Calculated properties

Within HSE06 on r²SCAN geometries, a Ga atom (bonded to 4 O at 1.79 to 1.89 Å) in a-InGaZnO₄ (cooling rate 270 K/ps) (defect-free, melt-quenched sample 7) (remark: such values missed their lab check; a learned potential made the glass) is found to have a quadrupole coupling C_Q of ⁷¹Ga of -21.4 MHz.